DFT results

Ca3H7Re (No. 194) | r²SCAN + SOC | valence spin splitting 0.00 meV | valence spin splitting coefficient α 0.00 eV Å | conduction spin splitting 0.00 meV | conduction spin splitting coefficient α 0.00 eV Å
Rb2AgBaCl5 (Cmc21) | r²SCAN + SOC | valence spin splitting 0.00 meV | valence spin splitting coefficient α 0.12 eV Å | conduction spin splitting 0.00 meV
BH9N3P (No. 14) | r²SCAN + SOC | valence spin splitting 0.00 meV | valence spin splitting coefficient α 0.00 eV Å | conduction spin splitting 0.00 meV | conduction spin splitting coefficient α 0.00 eV Å
C11H16N2O3 (No. 2) | r²SCAN + SOC | valence spin splitting 0.00 meV | valence spin splitting coefficient α 0.00 eV Å | conduction spin splitting 0.00 meV | conduction spin splitting coefficient α 0.00 eV Å
CsRbTiO3 (C2/c) | r²SCAN + SOC | valence spin splitting 0.00 meV | valence spin splitting coefficient α 0.00 eV Å | conduction spin splitting 0.00 meV | conduction spin splitting coefficient α 0.00 eV Å
Cs2O3S (No. 164) | r²SCAN + SOC | valence spin splitting 0.00 meV | valence spin splitting coefficient α 0.00 eV Å | conduction spin splitting 0.00 meV | conduction spin splitting coefficient α 0.00 eV Å
BaCo2P2 (No. 154) | r²SCAN + SOC | valence spin splitting 23 meV | conduction spin splitting 23 meV
KO5PbV (No. 15) | r²SCAN + SOC | valence spin splitting 0.00 meV | valence spin splitting coefficient α 0.00 eV Å | conduction spin splitting 0.00 meV | conduction spin splitting coefficient α 0.00 eV Å
F4KMoNaO2 (No. 129) | r²SCAN + SOC | valence spin splitting 0.00 meV | valence spin splitting coefficient α 0.00 eV Å | conduction spin splitting 0.00 meV | conduction spin splitting coefficient α 0.00 eV Å
Cu2Se3Zr (No. 12) | r²SCAN + SOC | valence spin splitting 0.00 meV | valence spin splitting coefficient α 0.00 eV Å | conduction spin splitting 0.00 meV | conduction spin splitting coefficient α 0.00 eV Å
AuCuO4Zn (No. 74) | r²SCAN + SOC | valence spin splitting 0.00 meV | valence spin splitting coefficient α 0.00 eV Å | conduction spin splitting 0.00 meV | conduction spin splitting coefficient α 0.00 eV Å
tetragonal double perovskite strontium zinc tungstate | r²SCAN + SOC | valence spin splitting 0.00 meV | valence spin splitting coefficient α 0.00 eV Å | conduction spin splitting 0.00 meV | conduction spin splitting coefficient α 0.00 eV Å